Calculated properties

scheelite-type calcium selenate, (112) face, terminated by O over O, O and O | r²SCAN | energy of filled surface states above the top of the valence band: 0.47 eV | mean in-plane tensile surface stress: 1.3 N/m
Ba2CrNbO6 in P63/mmc, (10-10) surface, ending in 2 O over half a plane of Ba2Cr4O2 and 4 O | r²SCAN+U | energy of filled surface states above the top of the valence band: 0.66 eV | mean in-plane tensile surface stress: 0.2 N/m
α-BaZr(PO4)2 in C2/m, (101) surface, ending in O over O and 2 O | r²SCAN | energy of filled surface states above the top of the valence band: 0.76 eV | mean in-plane tensile surface stress: 1.9 N/m
elpasolite InNaCs$_2$F$_6$, (111) face, terminated by a half-occupied layer of Na over CsF$_3$ | r²SCAN | energy of filled surface states above the top of the valence band: 0.38 eV | mean in-plane tensile surface stress: -0.3 N/m
SrCaCo(PO4)2 in P-1, (010) surface, ending in O over O (out of PO), half a plane of O, P (out of PO) and Co | r²SCAN+U | energy of filled surface states above the top of the valence band: 0.47 eV | mean in-plane tensile surface stress: -0.3 N/m
B (elemental boron) in Pnnm, (010) face, terminated by B (out of 3 B) over 2 B (out of 3 B), 2 B, 2 B, 2 B, 2 B, 3 B, 3 B and 2 B | r²SCAN | energy of filled surface states above the top of the valence band: 0.74 eV | mean in-plane tensile surface stress: 0.5 N/m
ScBi$_3$S$_6$ in R-3, (14-50) face, terminated by 3 S over Bi$_2$S | r²SCAN+rVV10 | energy of filled surface states above the top of the valence band: 0.21 eV | mean in-plane tensile surface stress: -0.2 N/m
Li$_4$GeO$_4$ (lithium orthogermanate) in Cmcm, (110) face, terminated by Li over 2 Li | r²SCAN | energy of filled surface states above the top of the valence band: 0.11 eV | offset of the empty surface band minimum below the bulk CBM: 0.40 eV | mean in-plane tensile surface stress: 0.4 N/m
MgFe2O4 in Cmcm, (130) surface, ending in O over Mg | r²SCAN+U | energy of filled surface states above the top of the valence band: 0.11 eV | mean in-plane tensile surface stress: 3.4 N/m
IrCoCa$_2$O$_6$ in P2$_1$/c, (010) face, terminated by O over O, pattern: 2 of 2 that end so | r²SCAN+U | energy of filled surface states above the top of the valence band: 0.47 eV | mean in-plane tensile surface stress: 0.3 N/m
elpasolite FeKCs$_2$F$_6$, (111) face, terminated by a half-occupied layer of K over Cs | r²SCAN+U | energy of filled surface states above the top of the valence band: 0.19 eV | mean in-plane tensile surface stress: 0.3 N/m
hexagonal trisodium bismuthide in P6$_3$/mmc, (10-11) face, terminated by Na over 2 Na | r²SCAN+rVV10 | energy of filled surface states above the top of the valence band: 0.13 eV | mean in-plane tensile surface stress: 0.2 N/m
BaGa$_2$O$_7$B$_2$ in R32, (01-12) face, terminated by O (out of OB) over B (out of OB) and O | r²SCAN | energy of filled surface states above the top of the valence band: 0.99 eV | mean in-plane tensile surface stress: -0.1 N/m
Cu$_2$La$_2$O$_5$ in Pbam, (110) face, terminated by a half-occupied layer of O over La | r²SCAN | energy of filled surface states above the top of the valence band: 0.14 eV | offset of the empty surface band minimum below the bulk CBM: 0.43 eV | mean in-plane tensile surface stress: -0.9 N/m
BaCr$_2$P$_4$O$_{14}$ in P-1, (010) face, terminated by a half-occupied layer of Ba over O | r²SCAN+U | energy of filled surface states above the top of the valence band: 0.82 eV | offset of the empty surface band minimum below the bulk CBM: 1.31 eV | mean in-plane tensile surface stress: 0.3 N/m
TiMg$_4$N$_4$ in P-1, (-221) face, terminated by TiMg4N4 over TiMg4N4 | r²SCAN | energy of filled surface states above the top of the valence band: 0.24 eV | offset of the empty surface band minimum below the bulk CBM: 0.74 eV | mean in-plane tensile surface stress: -0.5 N/m